Computed values

HSE06 on r2SCAN+rVV10 geometries gives O-deficient antipolar orthorhombic (Pbca) ZrO₂ with 3.12% of the O sites vacant, uncompensated (fully relaxed Zr₃₂O₆₂ supercell) (remark: not checked against measurements) a theoretical band-gap energy (counting any defect levels) of 1.9 eV.
PBEsol + Boltzmann transport with a constant mean free path gives Sr3Tl5 (Cmcm) (r2SCAN structure, axes b < a < c) (remark: the same calculation in r2SCAN missed its lab check; a component's sign depends on the scattering that is assumed) an ordinary Hall coefficient for B ∥ a and ωcτ ≪ 1 at 295 K (RH < 0 for electrons) of -2.57 ×10⁻¹⁰ m³/C, a normal Hall coefficient at 295 K (low field along b, negative for n-type conduction) of -3.51 ×10⁻¹⁰ m³/C, an ordinary Hall resistivity per unit field ρH/B at 295 K for weak B along c (negative for electron-like conduction) of 2.15 ×10⁻¹⁰ m³/C and a direction-averaged initial slope dρ_H/dB of the ordinary Hall resistivity at 295 K (negative if electron-like) of -1.31 ×10⁻¹⁰ m³/C.
r2SCAN+rVV10 gives Lu-doped wurtzite Al₀.₈₃Sc₀.₁₇N with Lu on 8.33% of cation sites (zero external stress, random alloy modelled by one Al₃₆Sc₈Lu₄N₄₈ SQS) a mean Z*⊥(Al), perpendicular to c of 2.61 e, an average Born effective charge of Al, ∥ c of 2.73 e, a mean Z*⊥(Lu), perpendicular to c of 2.74 e, an average Born effective charge of Lu, ∥ c of 3.12 e, a mean Z*⊥(Sc), perpendicular to c of 3.02 e and an average Born effective charge of Sc, ∥ c of 3.28 e.
transition-state theory on rev-vdW-DF2//r2SCAN+rVV10 (no better than guessing on published processes) gives the initial uptake of (2,4-dimethylpentadienyl)(ethylcyclopentadienyl)ruthenium after the inhibitor butylphosphonic acid (100 Pa; a full layer wherever it stays) on bare Ru(0001) surface versus a methylated amorphous SiO₂ surface used to model SiOCH, with 2.8 Si-CH₃ and 1.4 OH per nm² (10 Pa precursor partial pressure) (remark: this method missed its lab check on sticking probabilities; first steps on ideal surfaces, not a film's selectivity; one patch of a glass that a learned potential made; the slab may have a lower form; this approach missed its lab check on selectivity; uptake on Ru(0001) may be too low; uptake on SiOCH is rough) a log10 of the ratio of the uptake rate on Ru(0001) to that on SiOCH at 150 °C of -67.7 and a log10 of the ratio of the uptake rate on Ru(0001) to that on SiOCH at 250 °C of -54.7.
ωB97M-V//r2SCAN+rVV10 predicts that the reaction [C5HF6O2]* + Mo(CO)6 → [C5HF6O2]Mo(CO)5* + CO at a full inhibitor layer of hexafluoroacetylacetone (enol) (bound by Hhfac + NH2* → C5HO2F6* + NH3; 1.7 per nm²), less one molecule per cell, on a-Si₃N₄ with 4.3 NH₂/nm² and 4.3 NH/nm² (simulation cell cross-section 1.16 nm²) (remark: not checked against measurements; its edge-sharing tetrahedra may be unusually reactive; one patch of a glass that a learned potential made; the slab has a lower form) has a transition-state energy referenced to the reactants at infinite separation of 0.68 eV, a ΔE‡ (from the adsorbed state) of 1.47 eV, a ΔEr for forming the adsorbed products from the non-interacting reactants of 0.20 eV and an overall reaction energy, separated reactants to separated products of 0.42 eV.
r2SCAN+rVV10 gives Si(100)(2×1)-H (one H atop each dimer atom) with 6.8 Cl per nm² substituted for H (1.18 nm^2 surface supercell) a mean Bader charge before modification of surface Si bonded to 1 Cl of the added atoms of 0.68 e, a q_Si from Bader analysis, averaged over surface Si with 1 bonded added Cl, after modification of 0.74 e, an initial mean bond distance to back-bonded Si neighbors, intact bonds, for surface Si that takes up 1 added Cl of 2.373 Å and a dbb(Si–Si), mean over intact back bonds, after modification, surface Si bonded to 1 added Cl of 2.377 Å.
r2SCAN+rVV10 predicts that a free-standing (101) film of 8 cation layers cut from polar orthorhombic (Pca21) Hf0.5Zr0.5O2 (polar axis c, Hf and Zr in alternate planes, with 1 × (O replaced by 2 F) on each face per 37 Å² cell) (remark: not checked against measurements; it may have no barrier to the lower form; only metastable) has a relaxation of the metal-layer spacing d_1,2 compared with the bulk crystal (first layer on the positive side of the polarization) of -15.8 %, a relaxation of the metal-layer spacing d_2,3 compared with the bulk crystal (first layer on the positive side of the polarization) of 6.1 %, a relaxation of the metal-layer spacing d_3,4 compared with the bulk crystal (first layer on the positive side of the polarization) of -1.4 %, a relaxation of the metal-layer spacing d_4,5 compared with the bulk crystal (first layer on the positive side of the polarization) of 2.3 %, a relaxation of the metal-layer spacing d_5,6 compared with the bulk crystal (first layer on the positive side of the polarization) of 0.0 % and a relaxation of the metal-layer spacing d_6,7 compared with the bulk crystal (first layer on the positive side of the polarization) of 5.8 %.
harmonic transition-state theory on RPBE//rev-vdW-DF2 gives the ligand-elimination step Mo(CH₂CHCH₂)* + H* → Mo* + CH₃CHCH₂* on Mo(321) (remark: the saddle is only one stage's, and another may be higher; DFT didn't follow the whole path) a log10 of the forward rate constant in s⁻¹ at 200 °C, per site at unit coverages of 0.2, a log10 of the forward rate constant in s⁻¹ at 300 °C, per site at unit coverages of 2.5, a log10 of the forward rate constant in s⁻¹ at 400 °C, per site at unit coverages of 4.2 and a log10 of the reverse rate constant in s⁻¹ at 300 °C, per site at unit coverages of 9.2.